* pristine Ir(111), surface Ir atom (bonded to 9 Ir, and to C and Al of the adsorbate; 0.2 Å above the adsorbate-free surface's top heavy atom) beside intact adsorbed AlMe2(OiPr), adsorbed at an areal density of 0.98/nm²: r2SCAN on r2SCAN+rVV10 geometries (remark: partly dissociated, with a bond stretched by over 18%) Bader charge of Ir (ground state) -0.17 e, Bader charge of Ir (with the core hole, counting its charge) -0.30 e